Relaxed structures from a DFT study of Au on Al's site at the Sb core of the 90° Shockley partial in AlSb (F-43m)

They can include metastable forms and reference structures, such as a clean host or a free molecule. Learned potentials proposed many of the starting structures, and made any amorphous part.

Carriers that the clean core traps (288 Al and 288 Sb atoms, charge -2), relaxed in r2SCAN:
576
Lattice="21.3824 -21.4636 0.0156 23.9224 21.4636 -0.0279 0 0 17.4789" pbc="T T T"
Sb 22.245 -18.343 0.026
Al 24.742 -17.442 0.025
Sb 17.068 -14.751 0.023
Sb 24.629 -14.767 0.017
Al 19.594 -13.855 0.024
Al 27.115 -13.833 0.008
Sb 11.958 -11.184 0.027
Sb 19.561 -11.172 0.017
Sb 27.072 -11.176 0.005
Al 22.088 -10.281 0.013
Sb 22.122 -7.602 0.013
Al 32.085 -6.838 0.02
Al 9.372 -6.67 0.023
Al 17.093 -6.691 0.006
Al 24.646 -6.701 0.007
Sb 32.117 -4.207 0.019
Sb 39.426 -4.058 0.043
Sb 9.279 -3.991 0.026
Sb 17.225 -4.014 0
Sb 24.774 -4.024 0.007
Al 4.173 -3.122 0.022
Al 19.792 -3.126 0.004
Al 27.3 -3.11 -0.002
Sb 34.19 -0.66 0.007
Sb 20.166 -0.464 0
Sb 41.557 -0.457 0.02
Al 1.238 0.449 0.038
Sb 23.035 3.125 0
Sb 38.578 3.079 0.027
Sb 15.642 3.263 -0.005
Al 25.578 4.03 0
Al 41.092 4.026 0.01
Al 18.133 4.086 0.004
Sb 33.335 6.612 0.021
Sb 18.206 6.741 0.005
Sb 25.696 6.709 0.002
Al 20.707 7.624 0
Al 28.237 7.59 0.006
Al 35.873 7.563 0.011
Sb 20.725 10.292 0.004
Sb 28.27 10.275 0.003
Al 15.715 11.141 0.019
Al 23.23 11.191 -0.003
Al 30.804 11.168 0.014
Sb 23.185 13.866 -0.004
Sb 30.773 13.856 0.001
Al 18.154 14.74 0.011
Al 25.696 14.76 -0.005
Sb 25.582 17.435 -0.011
Al 20.513 18.336 0.004
Al 34.574 -3.26 0.088
Sb 3.79 -0.455 0.103
Al 8.665 0.43 0.07
Al 38.984 0.392 0.13
Al 33.319 3.887 0.054
Sb 15.678 13.798 0.051
Al 15.099 0.676 0.323
Al 12.736 0.664 1.409
Sb 13.323 -3.892 2.026
Al 13.261 -6.598 2.123
Al 26.435 0.464 2.142
Sb 11.945 3.173 2.063
Al 7.069 4.076 2.148
Al 9.479 7.634 2.124
Sb 18.486 -18.328 2.21
Al 20.993 -17.426 2.211
Sb 20.873 -14.75 2.204
Sb 28.369 -14.727 2.175
Al 15.754 -13.891 2.208
Al 23.384 -13.859 2.2
Sb 15.751 -11.185 2.197
Sb 23.341 -11.183 2.195
Sb 30.832 -11.18 2.167
Al 33.355 -10.357 2.184
Al 18.29 -10.279 2.204
Al 25.848 -10.28 2.194
Al 10.697 -10.238 2.215
Sb 33.341 -7.717 2.185
Sb 18.33 -7.59 2.208
Sb 25.872 -7.609 2.192
Sb 10.708 -7.522 2.205
Al 35.81 -6.764 2.247
Al 20.874 -6.702 2.199
Al 28.384 -6.725 2.182
Sb 28.481 -4.053 2.181
Sb 5.495 -3.997 2.214
Sb 21.006 -4.022 2.206
Al 30.992 -3.175 2.179
Al 15.969 -3.067 2.165
Al 23.551 -3.113 2.19
Al 38.213 -3.055 2.22
Sb 31.334 -0.507 2.166
Sb 37.569 -0.474 2.21
Sb 23.88 -0.445 2.19
Al 19.044 0.445 2.22
Al 42.808 0.464 2.174
Sb 4.61 3.114 2.192
Sb 19.302 3.12 2.19
Sb 26.84 3.127 2.18
Al 37.2 3.88 2.21
Al 21.812 4.03 2.189
Al 29.431 3.985 2.178
Al 14.391 4.153 2.152
Sb 37.14 6.607 2.19
Sb 21.93 6.706 2.186
Sb 29.511 6.679 2.185
Sb 14.456 6.794 2.184
Al 32.074 7.541 2.213
Al 16.967 7.618 2.189
Al 24.447 7.614 2.185
Sb 16.973 10.273 2.196
Sb 24.485 10.293 2.184
Sb 32.097 10.257 2.196
Al 19.467 11.178 2.186
Al 27.008 11.191 2.185
Sb 19.421 13.844 2.185
Sb 26.979 13.874 2.183
Al 21.915 14.75 2.181
Al 29.505 14.783 2.188
Sb 21.797 17.419 2.173
Al 24.285 18.327 2.172
Sb 23.948 21 2.181
Sb 35.781 -4.106 2.296
Al 8.021 -3.042 2.25
Sb 16.55 -0.448 2.258
Al 5.109 0.458 2.263
Sb 34.576 2.975 2.269
Sb 7.712 -0.368 2.42
Al 33.956 0.332 2.428
Sb 12.776 -0.404 3.941
Al 39.062 0.415 4.194
Sb 14.504 -7.521 4.346
Sb 32.092 -4.257 4.342
Al 12.165 -3.001 4.27
Al 30.091 0.434 4.28
Sb 15.558 3.113 4.316
Al 10.742 4.12 4.273
Sb 10.727 6.776 4.296
Sb 22.256 -18.336 4.395
Al 24.755 -17.436 4.394
Sb 17.078 -14.751 4.386
Sb 24.632 -14.764 4.385
Al 19.602 -13.857 4.387
Al 27.131 -13.866 4.375
Sb 11.96 -11.19 4.393
Sb 19.568 -11.177 4.382
Sb 27.079 -11.2 4.373
Al 22.092 -10.285 4.38
Al 29.583 -10.325 4.357
Al 14.486 -10.233 4.371
Sb 29.575 -7.674 4.364
Sb 22.128 -7.608 4.378
Al 32.095 -6.886 4.363
Al 17.068 -6.658 4.39
Al 24.647 -6.702 4.375
Al 9.453 -6.544 4.394
Sb 39.467 -4.062 4.364
Sb 17.166 -3.969 4.4
Sb 24.772 -4.028 4.372
Sb 9.483 -3.811 4.4
Al 4.146 -3.133 4.388
Al 19.756 -3.106 4.388
Al 27.296 -3.13 4.363
Sb 3.786 -0.461 4.387
Sb 27.576 -0.459 4.353
Sb 41.62 -0.453 4.356
Al 15.277 0.426 4.417
Al 1.258 0.458 4.373
Al 22.689 0.461 4.405
Sb 23.044 3.128 4.374
Sb 30.674 3.073 4.386
Sb 38.596 3.087 4.374
Sb 8.247 3.256 4.365
Al 18.06 4.011 4.366
Al 25.586 4.036 4.362
Al 41.108 4.031 4.361
Sb 33.333 6.603 4.419
Sb 18.174 6.685 4.37
Sb 25.707 6.719 4.366
Al 13.222 7.645 4.366
Al 20.679 7.591 4.368
Al 28.248 7.611 4.362
Al 35.875 7.555 4.374
Sb 13.215 10.29 4.371
Sb 20.711 10.264 4.365
Sb 28.294 10.304 4.366
Al 15.724 11.146 4.378
Al 23.216 11.174 4.369
Al 30.833 11.217 4.369
Sb 15.698 13.799 4.388
Sb 23.176 13.849 4.365
Sb 30.84 13.926 4.365
Al 18.174 14.738 4.369
Al 25.685 14.747 4.366
Sb 25.564 17.422 4.36
Al 20.549 18.338 4.359
Al 34.525 -3.307 4.517
Sb 20.137 -0.444 4.464
Al 33.319 3.878 4.451
Al 8.829 0.666 4.705
Sb 34.085 -0.684 5.005
Al 11.188 0.654 5.788
Sb 31.434 -0.658 6.298
Sb 11.918 3.168 6.44
Sb 30.836 -11.18 6.541
Sb 13.312 -3.889 6.545
Al 30.985 -3.28 6.517
Al 38.242 -3.166 6.548
Sb 38.011 -0.481 6.457
Al 42.844 0.47 6.528
Al 14.411 4.04 6.514
Al 29.397 4.023 6.541
Sb 14.442 6.708 6.533
Al 9.487 7.626 6.497
Al 19.466 11.154 6.549
Sb 19.431 13.82 6.539
Sb 26.967 13.854 6.549
Al 29.491 14.756 6.545
Sb 21.811 17.422 6.543
Sb 18.476 -18.329 6.581
Al 20.99 -17.431 6.583
Sb 20.869 -14.753 6.576
Sb 28.368 -14.718 6.577
Al 23.383 -13.863 6.572
Al 15.8 -13.844 6.567
Sb 15.771 -11.153 6.552
Sb 23.338 -11.186 6.567
Al 18.308 -10.269 6.565
Al 25.847 -10.286 6.556
Al 33.346 -10.322 6.569
Al 10.697 -10.239 6.574
Sb 33.34 -7.675 6.572
Sb 18.347 -7.588 6.559
Sb 25.869 -7.616 6.559
Sb 10.706 -7.525 6.576
Al 35.849 -6.834 6.603
Al 20.887 -6.702 6.562
Al 28.384 -6.747 6.552
Al 13.256 -6.598 6.551
Sb 35.824 -4.188 6.643
Sb 28.463 -4.083 6.55
Sb 5.468 -4.031 6.564
Sb 21.021 -4.027 6.558
Al 7.981 -3.066 6.566
Al 23.564 -3.116 6.559
Al 15.925 -3.034 6.608
Sb 23.921 -0.452 6.573
Al 4.896 0.448 6.617
Al 18.828 0.455 6.634
Al 26.444 0.48 6.551
Sb 4.604 3.126 6.569
Sb 19.274 3.113 6.558
Sb 26.826 3.143 6.554
Al 21.799 4.018 6.554
Al 37.302 4.002 6.567
Al 7.073 4.085 6.578
Sb 21.923 6.698 6.554
Sb 29.499 6.708 6.555
Sb 37.198 6.693 6.559
Al 16.945 7.591 6.55
Al 24.443 7.601 6.552
Al 32.055 7.58 6.571
Sb 16.965 10.254 6.558
Sb 24.48 10.28 6.553
Sb 32.088 10.284 6.559
Al 27.004 11.174 6.552
Al 21.92 14.748 6.551
Al 24.3 18.336 6.55
Sb 24.006 21.016 6.555
Sb 7.383 -0.445 6.662
Sb 34.762 3.064 6.653
Sb 16.218 -0.363 6.778
Al 35.548 0.474 6.897
Sb 11.152 -0.431 8.303
Al 11.794 -3.029 8.632
Al 30.361 0.443 8.593
Al 10.753 4.104 8.637
Al 27.127 -13.815 8.748
Sb 27.095 -11.152 8.744
Al 14.498 -10.262 8.742
Al 29.608 -10.278 8.726
Sb 14.539 -7.567 8.714
Sb 29.626 -7.612 8.737
Al 17.094 -6.689 8.747
Al 24.654 -6.697 8.746
Sb 32.201 -4.078 8.746
Sb 39.481 -4.119 8.716
Sb 17.226 -4.012 8.742
Sb 24.788 -4.017 8.745
Al 19.793 -3.122 8.748
Al 27.32 -3.112 8.732
Sb 20.171 -0.461 8.747
Sb 27.761 -0.45 8.662
Sb 41.675 -0.465 8.724
Al 39.158 0.431 8.651
Al 22.701 0.462 8.742
Sb 8.309 3.12 8.731
Sb 23.035 3.13 8.743
Sb 30.708 3.106 8.699
Sb 15.641 3.262 8.735
Al 25.578 4.034 8.742
Al 41.115 4.036 8.746
Al 18.131 4.09 8.743
Sb 18.204 6.746 8.74
Sb 25.694 6.712 8.743
Sb 10.717 6.757 8.68
Al 13.223 7.605 8.715
Al 20.706 7.627 8.74
Al 28.235 7.592 8.747
Al 35.878 7.574 8.74
Sb 13.216 10.255 8.722
Sb 20.724 10.294 8.741
Sb 28.268 10.276 8.744
Al 15.724 11.119 8.749
Al 23.231 11.189 8.739
Al 30.802 11.171 8.748
Sb 23.187 13.863 8.739
Sb 30.771 13.859 8.739
Al 18.186 14.686 8.726
Al 25.699 14.757 8.738
Sb 25.586 17.433 8.737
Al 20.553 18.317 8.73
Sb 22.255 -18.337 8.771
Al 24.751 -17.434 8.768
Sb 24.64 -14.755 8.757
Sb 17.074 -14.745 8.76
Al 19.601 -13.851 8.761
Sb 11.96 -11.175 8.764
Sb 19.565 -11.168 8.756
Al 22.093 -10.277 8.752
Sb 22.129 -7.597 8.752
Al 32.142 -6.75 8.751
Al 9.37 -6.668 8.763
Sb 9.277 -3.989 8.767
Al 4.177 -3.124 8.767
Al 8.662 0.43 8.812
Al 1.263 0.456 8.802
Sb 38.596 3.083 8.76
Al 33.323 3.941 8.777
Sb 33.333 6.649 8.751
Sb 15.7 13.771 8.775
Al 34.731 -3.289 8.881
Sb 3.807 -0.455 8.857
Al 15.096 0.676 9.064
Sb 35.282 -0.678 9.337
Al 12.734 0.663 10.148
Sb 37.865 -0.658 10.713
Sb 13.323 -3.89 10.765
Sb 11.944 3.172 10.802
Sb 20.875 -14.747 10.944
Sb 28.369 -14.724 10.916
Al 15.756 -13.889 10.945
Al 23.388 -13.854 10.939
Sb 15.752 -11.183 10.935
Sb 23.347 -11.178 10.934
Sb 30.829 -11.178 10.908
Al 33.348 -10.354 10.919
Al 18.292 -10.278 10.942
Al 25.856 -10.272 10.932
Sb 33.334 -7.709 10.923
Sb 18.334 -7.587 10.947
Sb 25.886 -7.6 10.928
Sb 10.709 -7.519 10.944
Al 20.878 -6.699 10.938
Al 28.4 -6.711 10.92
Al 13.262 -6.595 10.863
Sb 21.017 -4.018 10.944
Sb 28.506 -4.036 10.918
Al 38.264 -3.298 10.923
Al 31.025 -3.166 10.931
Al 15.969 -3.065 10.905
Al 23.565 -3.108 10.929
Sb 31.336 -0.491 10.854
Sb 23.936 -0.443 10.921
Al 26.514 0.457 10.878
Al 42.801 0.472 10.93
Sb 4.611 3.115 10.936
Sb 19.301 3.125 10.929
Sb 26.852 3.126 10.914
Al 37.186 3.89 10.931
Al 21.812 4.035 10.932
Al 29.44 3.977 10.925
Al 7.07 4.077 10.889
Al 14.39 4.151 10.891
Sb 37.139 6.614 10.922
Sb 21.928 6.712 10.928
Sb 29.516 6.674 10.923
Sb 14.457 6.791 10.922
Al 9.478 7.635 10.863
Al 16.969 7.612 10.928
Al 24.447 7.614 10.929
Sb 16.976 10.266 10.937
Sb 24.483 10.293 10.929
Sb 32.094 10.271 10.933
Al 19.47 11.171 10.93
Al 27.007 11.189 10.929
Sb 19.424 13.837 10.932
Sb 26.978 13.872 10.928
Al 21.917 14.745 10.926
Al 29.505 14.78 10.931
Sb 21.797 17.416 10.923
Al 24.286 18.328 10.919
Sb 23.941 21.001 10.935
Sb 18.491 -18.323 10.952
Al 21.001 -17.422 10.955
Al 10.697 -10.234 10.953
Al 35.838 -6.879 11
Sb 5.494 -3.999 10.96
Al 8.02 -3.043 10.993
Sb 16.55 -0.446 10.999
Al 19.043 0.45 10.962
Al 5.112 0.459 11.018
Sb 34.54 3.047 11.007
Al 32.069 7.561 10.951
Sb 35.815 -4.242 11.081
Sb 7.713 -0.369 11.166
Al 33.821 0.449 11.219
Sb 12.775 -0.404 12.68
Al 12.166 -3.001 13.01
Sb 41.491 -0.459 13.049
Al 38.895 0.437 13.05
Al 10.742 4.118 13.012
Sb 10.725 6.772 13.034
Sb 22.256 -18.336 13.14
Al 24.755 -17.434 13.136
Sb 17.067 -14.761 13.125
Sb 24.631 -14.762 13.125
Al 19.595 -13.863 13.126
Al 27.13 -13.863 13.116
Sb 11.963 -11.185 13.13
Sb 19.566 -11.181 13.121
Sb 27.08 -11.196 13.113
Al 22.091 -10.286 13.118
Al 29.583 -10.316 13.098
Al 14.488 -10.229 13.11
Sb 29.578 -7.662 13.106
Sb 22.132 -7.608 13.115
Sb 14.507 -7.518 13.084
Al 32.096 -6.86 13.107
Al 17.071 -6.656 13.129
Al 24.652 -6.699 13.111
Al 9.454 -6.546 13.135
Sb 32.11 -4.225 13.101
Sb 17.17 -3.967 13.138
Sb 24.787 -4.024 13.107
Sb 9.485 -3.813 13.141
Al 4.142 -3.134 13.133
Al 19.762 -3.103 13.123
Al 27.313 -3.118 13.105
Sb 3.77 -0.463 13.135
Sb 27.655 -0.453 13.101
Al 30.213 0.4 13.099
Al 1.236 0.455 13.132
Al 22.712 0.457 13.131
Sb 15.558 3.114 13.056
Sb 23.051 3.127 13.11
Sb 30.686 3.07 13.134
Sb 38.558 3.105 13.107
Sb 8.248 3.254 13.105
Al 18.06 4.013 13.107
Al 25.595 4.028 13.104
Al 41.098 4.019 13.099
Sb 18.173 6.688 13.114
Sb 25.712 6.712 13.105
Al 13.22 7.641 13.103
Al 20.677 7.596 13.113
Al 28.254 7.602 13.106
Al 35.877 7.563 13.115
Sb 13.21 10.285 13.105
Sb 20.706 10.27 13.117
Sb 28.296 10.297 13.106
Al 15.729 11.112 13.13
Al 23.214 11.176 13.114
Al 30.834 11.215 13.114
Sb 23.17 13.852 13.115
Sb 30.841 13.923 13.107
Al 18.174 14.71 13.126
Al 25.681 14.748 13.11
Sb 25.557 17.423 13.108
Al 20.532 18.336 13.101
Sb 39.462 -4.087 13.159
Al 34.56 -3.292 13.237
Sb 20.153 -0.442 13.194
Al 15.275 0.427 13.156
Al 33.301 3.935 13.205
Sb 33.328 6.643 13.158
Sb 15.706 13.755 13.163
Al 8.833 0.665 13.447
Sb 34.141 -0.677 13.585
Al 11.191 0.655 14.529
Sb 31.492 -0.649 15.203
Sb 11.919 3.169 15.179
Al 9.484 7.62 15.235
Sb 18.455 -18.336 15.32
Al 20.975 -17.44 15.32
Sb 20.859 -14.76 15.316
Sb 28.365 -14.722 15.315
Al 23.374 -13.869 15.311
Al 15.798 -13.843 15.311
Sb 15.771 -11.152 15.291
Sb 23.332 -11.191 15.306
Sb 30.829 -11.188 15.279
Al 18.308 -10.269 15.304
Al 25.841 -10.288 15.295
Al 33.34 -10.332 15.303
Al 10.698 -10.243 15.317
Sb 33.322 -7.69 15.31
Sb 18.348 -7.588 15.297
Sb 25.863 -7.617 15.298
Sb 10.708 -7.527 15.315
Al 35.826 -6.836 15.349
Al 20.888 -6.702 15.299
Al 28.376 -6.74 15.292
Al 13.258 -6.598 15.291
Sb 28.462 -4.073 15.295
Sb 5.469 -4.033 15.304
Sb 21.024 -4.027 15.293
Sb 13.314 -3.889 15.284
Al 30.986 -3.267 15.294
Al 38.19 -3.174 15.33
Al 7.981 -3.067 15.305
Al 23.569 -3.118 15.293
Al 15.927 -3.034 15.346
Sb 23.932 -0.454 15.302
Sb 37.926 -0.495 15.316
Al 42.717 0.449 15.279
Al 26.46 0.47 15.287
Sb 4.605 3.124 15.309
Sb 19.276 3.112 15.295
Sb 26.833 3.134 15.296
Al 14.412 4.042 15.253
Al 21.801 4.015 15.29
Al 29.408 4.007 15.3
Al 37.278 4.012 15.328
Al 7.073 4.083 15.316
Sb 14.442 6.709 15.271
Sb 21.924 6.696 15.293
Sb 29.504 6.696 15.299
Sb 37.196 6.701 15.301
Al 16.946 7.588 15.299
Al 24.446 7.598 15.29
Al 32.057 7.578 15.33
Sb 16.964 10.249 15.318
Sb 24.481 10.278 15.292
Sb 32.09 10.282 15.306
Al 19.46 11.165 15.302
Al 27.005 11.171 15.291
Sb 19.417 13.835 15.314
Sb 26.968 13.852 15.288
Al 21.907 14.759 15.296
Al 29.492 14.754 15.286
Sb 21.786 17.436 15.296
Al 24.279 18.341 15.292
Sb 23.92 21.015 15.286
Sb 35.777 -4.196 15.395
Sb 7.385 -0.447 15.401
Al 4.898 0.447 15.354
Al 18.833 0.454 15.364
Sb 34.746 3.089 15.364
Sb 16.221 -0.363 15.514
Al 35.46 0.487 15.519
Sb 11.155 -0.431 17.042
Al 11.796 -3.03 17.371
Sb 27.694 -0.45 17.447
Al 30.293 0.4 17.39
Al 10.754 4.105 17.376
Sb 10.718 6.757 17.419
Al 14.496 -10.266 17.482
Al 29.583 -10.316 17.465
Sb 29.575 -7.663 17.477
Sb 14.538 -7.57 17.453
Al 22.695 0.459 17.467
Sb 8.311 3.12 17.47
Sb 30.697 3.072 17.461
Al 13.224 7.607 17.454
Sb 13.215 10.256 17.459
